Computed values

formula	symmetry	system	method	remark	result
HfZrO4	Pc	Sb on Hf's site, net spin 1 μB at charge -2 and 0 μB at charge -3, in a metastable form at charge -3	r²SCAN	one charge is never the lowest (negative U); the same atoms are lower as another defect	mass-weighted displacement ΔQ between the charge states (-2/-3) 5.75 amu^½ Å; largest displacement of an atom between the charge states (-2/-3) 0.46 Å
cubic trimolybdenum silicide	Pm-3n, No. 223	substitutional La impurity at the Mo site	optB86b-vdW on r2SCAN geometries	not checked against measurements	solution energy (against bulk La and bulk Mo) 3.51 eV
monoclinic zirconium dioxide	P2₁/c, No. 14	substitutional Pd impurity at the Zr site, spin state with total moment 0 μB for defect charge 0 and 1 μB for defect charge -1	r2SCAN + one-dimensional multiphonon theory with HSE06 coupling	from an extrapolated curve; such values missed their lab check badly, and real capture can be far faster	direct multiphonon capture cross-section at 300 K (electron capture at charge 0) 7.7e-19 cm²
NH₂ on C₆H₆-precovered Mo(321) (1.2 C₆H₆/nm²)	-	supercell area of 1.67 nm²	RPBE//rev-vdW-DF2	the same calculation in rev-vdW-DF2 missed its lab check on clean surfaces; the clean surface's cell may differ in width	change in adsorption energy from the clean surface (positive if weaker) 0.06 eV
pristine (111) facet of bixbyite-phase Y₂O₃	-	etch step *Y + *OH + HCl(g) → *Y-Cl + H2O(g) (HCl turning OH into H2O; once the site has reacted with 1 HCl), cell area 1.94 nm²	r2SCAN+rVV10	not checked against measurements	activation barrier (from the adsorbed state) 0.47 eV; transition-state energy (relative to the separated reactants) 0.12 eV; reverse barrier (from the adsorbed products) 1.16 eV; overall barrier (largest rise from any state to a later one, desorption included) 0.64 eV
otherwise H-terminated diamond (110) surface	-	reaction Br* + H* → HBr(g) (recombinative desorption) at two bonded surface atoms (C-Br and C-H), 1.07 nm² supercell	r2SCAN+rVV10	the saddle covers only part of the step; the saddle may be that of another motion; the surface rearranged as it relaxed	Br-H distance at the transition state (a bond that the reaction forms) 1.48 Å; C-H distance at the transition state (a bond that the reaction breaks) 2.08 Å; C-Br distance at the transition state (a bond that the reaction breaks) 3.51 Å; lower bound on the transition state's imaginary frequency 224 cm-1
reaction H2* + Cl* → HCl* + H* on Al-terminated D023-ZrAl3(110)	-	-	rev-vdW-DF2	this method missed its lab check; DFT didn't follow the whole path	activation barrier from the separately adsorbed reactants 1.49 eV
amorphous In-Ga-Zn oxide (In:Ga:Zn = 4:2:3)	-	O atom (bonded to 1 In, 1 Ga and 2 Zn; 3.27 Å from the defect) at an O vacancy (charge +2; the missing O was bonded to 1 In, 1 Ga and 1 Zn; nearest metals In at 2.3 Å, Zn at 2.7 Å, Zn at 2.7 Å, Ga at 3.2 Å and Ga at 3.4 Å)	r²SCAN	such values missed their lab check; a learned potential made the glass; includes a lasting rearrangement of the glass	quadrupole coupling C_Q of ¹⁷O 1.44 MHz; field-gradient asymmetry η 0.36
B-O bond-breaking step in the etching of borosilicate glass by aqueous HF + H₃O⁺ (cluster model B(OH)F-OSi(OH)₃)	-	extra explicit H2O: 3, etchant: 1 mol/L, preassociated, mechanism: associative	ωB97M-V/SMD//B3LYP-D4	this method missed its lab check	Gibbs energy of the reactant complex relative to the separated reactants (25 °C) 18.3 kJ/mol
the reaction Rh(cyclo[CCH2CH2CHCHCH2CH2CH])* → Rh* + cyclo[CCH2CH2CHCHCH2CH2CH]* on Rh(100)	-	-	RPBE//rev-vdW-DF2	-	activation barrier from the adsorbed reactant 1.44 eV
elementary step HCHO(ad) → CH₂(ad) + O(ad) on acac-modified Ru(0001) (ligand density 2.5 nm⁻²)	-	1.59 nm² cell, acac: acetylacetonate	harmonic transition-state theory on r2SCAN+rVV10//rev-vdW-DF2	the same calculation in rev-vdW-DF2 missed its lab check on clean surfaces' barriers; the barrier may be too high, as the path starts above the reactants' lowest state; any barrier to entering the layer is left out	log10 of the reaction probability per collision from the gas (300 °C, if the layer doesn't block it) -0.1
Pca2₁ Hf₀.₂₅Zr₀.₇₅O₂ with 6.25% Si on the cation sites	-	fully relaxed, single Zr₂₃Hf₇Si₂O₆₄ SQS	r2SCAN+rVV10	a more distorted form of the stress-free polar phase is lower	mean Bader charge of Si 3.30 e; mean Bader charge of Zr 2.69 e; mean Bader charge of Hf 2.73 e; mean Bader charge of O -1.37 e
HfN	Fm-3m	Ge on Hf's site at the coherent twin boundary through the cations on (111)	r²SCAN	not checked against measurements; the reference site may not be converged	segregation energy (on the site nearest the fault plane, negative if bound) -0.154 eV; change in the fault energy per 1% of sites (estimated for a dilute random solution) -4.7 mJ/m²
amorphous InGaZnO4	-	reaction In-O + NH3 → In-NH2 + H-O of one molecule with one In-O bond, mean over 3 typical bonds	r2SCAN on r2SCAN+rVV10 geometries	the same calculation in r2SCAN+rVV10 missed its lab check on reaction energies; a learned potential made the glass; the search is unsure in glasses with a metal; at some sites the attacked bond doesn't fully break	reaction energy (from the free gas and the empty glass, negative if favourable) 1.83 eV
Zn₂SnO₄ (P₄₁₂₂):Ce_Sn 12.5%, 1.5×10²¹ cm⁻³	-	neutral dopants in a periodic supercell, undoped r2SCAN lattice parameters, without SOC	LAK on r2SCAN geometries	the same calculation in HSE06 missed its lab check; other states lie between the host-like edges	computed change in the band gap on doping (between the host-like band edges) 0.201 eV
B1 lead selenide	-	substitutional Au impurity at the Pb site	HSE06 + a hydrogenic model with r2SCAN's band mass	spin-orbit coupling matters here, and is left out; less sure for a partly filled d or f shell; this method missed its lab check	transition level above valence band (0/-1) 0.00 eV; transition level below conduction band (0/-1) 0.72 eV
ZnTe	F-43m	interstitial H next to interstitial H, charge 0, nearly D2d symmetry	r²SCAN	-	bond length H-H (at the defect, 64-site cell, one k-point) 0.746 Å; net spin moment 0 μB
the reaction Mo(NH)(PF3)3* → Mo(NH)(PF3)2* + PF3* on Mo/N-terminated β-Mo2N(001)	-	-	harmonic transition-state theory on r2SCAN+rVV10//rev-vdW-DF2	the same calculation in rev-vdW-DF2 missed its lab check on barriers; only an estimate, as no saddle converged	log10 of the forward rate constant in s⁻¹ (200 °C) 13.0; log10 of the forward rate constant in s⁻¹ (300 °C) 13.1; log10 of the forward rate constant in s⁻¹ (400 °C) 13.1; log10 of the backward rate constant in s⁻¹ (300 °C, per site at unit coverages) 12.3
Ge(100)-(2×1), with one H on each dimer atom	-	reaction Ge-H* + AlCl3 → Ge-Cl* + AlHCl2 (ligand's swap with surface hydrogen), 1.28 nm² cell	transition-state theory on ωB97M-V//r2SCAN+rVV10	not checked against measurements; the products lie above the transition state	log10 of the rate constant of crossing the barrier in s⁻¹ (from the adsorbed state, 400 °C) 5.5
CuAu-ordered Ga₀.₅Al₀.₅As	P-4m2, No. 115	Fe in an interstitial position, alloy with ordered site occupancies	r2SCAN with HSE06 band edges	a lower state may be missing; less sure for a partly filled d or f shell; a charge may not be stable	transition level above valence band (+2/+1) 0.23 eV; transition level below conduction band (+2/+1) 1.62 eV
AlI3 adsorbed on Al/Sc-terminated Al3Sc(111) precovered with 7.7 Br per nm²	-	1.16 nm² cell	optB88-vdW//rev-vdW-DF2	the same calculation in rev-vdW-DF2 missed its lab check on clean surfaces; it binds differently on the clean surface	change in adsorption energy from the clean surface (positive if weaker) 1.69 eV
SiO₂ on strained Si₀.₅Ge₀.₅(001), lattice-matched in-plane to Si	-	Si dangling bond (backed by two Si and one Ge, a centre of the Pb family) near the interface, 0.9 Å into the Si0.5Ge0.5 from interface 1, total charge 0, reaction: Si• + HF → Si-F + H	r2SCAN+rVV10	one path at one site in one model; the released atom ends up bonded, not free; an end point may not be fully relaxed; the path dips below its end; not checked against measurements	reaction energy (final less initial state) -0.06 eV
buckled-dimer Si₀.₅Ge₀.₅(100)p(2×2) surface without adsorbates	-	intact adsorbed trisilylamine, adsorbate coverage of 0.82 per nm²	r2SCAN on r2SCAN+rVV10 geometries	one random arrangement of the alloy; at best metastable, as a reacted form is lower	shift of the vacuum level by the adsorbate (relative to the adsorbate-free surface) -0.85 eV
clean Ge(111)-2×2 with adatoms	-	neutral Bi atom on Ge's site, 1.66 nm² cell	rev-vdW-DF2//r2SCAN+rVV10	r2SCAN+rVV10 missed its lab check	segregation energy from the sixth atomic layer to an adatom's place (negative if favourable) -1.48 eV; segregation energy from the sixth atomic layer to the top atomic layer (a site that bears an adatom) (negative if favourable) -1.09 eV; segregation energy from the sixth atomic layer to the top atomic layer (a threefold site) (negative if favourable) -1.27 eV; segregation energy from the sixth atomic layer to the second atomic layer (negative if favourable) -0.69 eV; segregation energy from the sixth atomic layer to the third atomic layer (negative if favourable) -0.38 eV